Simulation summary

Calculations on Cs4Pb5 (I4) with DFT-r2SCAN yield a calculated density of 5.55 g/cm³, an E_compound − E_competing phases of 49 meV/atom and a cohesive energy of 2.20 eV atom⁻¹.
With DFT-r2SCAN, we obtain for Rb2LiScBr6 (Fm-3m) a calculated density of 3.78 g/cm³ and a cohesive energy of 3.47 eV atom⁻¹.
Calculations on CsRb2Bi (P63mc) with r2SCAN+rVV10 yield a calculated density of 4.06 g/cm³, an E_compound − E_competing phases of 33 meV/atom and a cohesive energy of 1.73 eV atom⁻¹.
With DFT-PBE, we obtain for TbCuAs2 (P4/nmm) a calculated density of 8.13 g/cm³, an E_compound − E_competing phases of -43 meV/atom and a N(E_F) of 0.25 per eV per atom.
Calculations on KFeO2 (Ima2) with DFT-r2SCAN yield a calculated density of 3.33 g/cm³ and a cohesive energy of 4.58 eV atom⁻¹.
Calculations on Ge3Te2Se (Cm) with r2SCAN+D4 yield a calculated density of 5.76 g/cm³ and an E_compound − E_competing phases of 36 meV/atom.
With DFT-PBE, we obtain for LaIr3B (Pm-3m) a calculated density of 15.10 g/cm³, an E_compound − E_competing phases of 149 meV/atom, a cohesive energy of 6.97 eV atom⁻¹ and a N(E_F) of 0.59 per eV per atom.
Calculations on Ca2BeReN4 (I-4) with r2SCAN+rVV10 yield a calculated density of 5.50 g/cm³, an E_compound − E_competing phases of 114 meV/atom and a cohesive energy of 5.32 eV atom⁻¹.
Calculations on K2Zn2Te3 (Amm2) with DFT-r2SCAN yield a calculated density of 3.63 g/cm³, an E_compound − E_competing phases of 109 meV/atom and a cohesive energy of 2.44 eV atom⁻¹.
With DFT-PBE, we obtain for Nd3CoNi2Ga3 (P-62m) a calculated density of 7.83 g/cm³ and a N(E_F) of 0.77 per eV per atom.
With r2SCAN+U, we obtain for melilite-type K2CoV2O7 a calculated density of 2.92 g/cm³ and an E_compound − E_competing phases of -29 meV/atom.
Calculations on K6AsI3 (P21/c) with DFT-PBE yield a calculated density of 2.27 g/cm³ and a cohesive energy of 2.20 eV atom⁻¹.
With r2SCAN+U, we obtain for BaLaAgFeO5 (Pmmm) a calculated density of 6.79 g/cm³ and an E_compound − E_competing phases of 83 meV/atom.
With DFT-r2SCAN, we obtain for CeOs2Si2 (I4/mmm) (no spin) a calculated density of 11.23 g/cm³, a cohesive energy of 6.67 eV atom⁻¹ and a N(E_F) of 0.954 per eV per atom.
Calculations on Cs2NiAuO4 (Amm2) with r2SCAN+U yield a calculated density of 5.19 g/cm³ and an E_compound − E_competing phases of 6 meV/atom.
Calculations on CaMn3O6 (C2/c) with r2SCAN+U yield a calculated density of 4.56 g/cm³.